{"formula": "Lu2YAlO6", "sg": "R-3", "xc": "PBEsol", "directionally averaged hole effective mass (harmonic mean) [m_0]": 1.979, "arithmetic mean of the Voigt and Reuss shear moduli [GPa]": 74.26, "VRH Young's modulus [GPa]": 190.0, "stiffness matrix element C11 [GPa]": 330.6, "stiffness matrix element C12 [GPa]": 127.4}
{"formula": "CaGaH5", "sg": "F-43m", "xc": "LDA", "effective mass of electrons [m_0]": 0.34}
{"formula": "Y₂O₃ (yttrium oxide)", "sg": "R3̄c, rhombohedral", "xc": "HSEsol", "maximum phonon frequency at Γ (simulation cell) [cm^-1]": 599.2}
{"formula": "LaAlO3", "sg": "P63/mmc", "xc": "r²SCAN", "remark": "without LO-TO splitting", "highest-frequency Γ mode without LO–TO splitting [cm^-1]": 917}